DFT results

## layered MnLi2O3 (space group C2/m, #12), Cd_Li center (site 2 of 3), 1/12 substitution
revPBE results
remark: doubtful
total spin magnetic moment of the cell: 0.000 μ_B
largest local spin magnetic moment μ_spin: 2.625 μ_B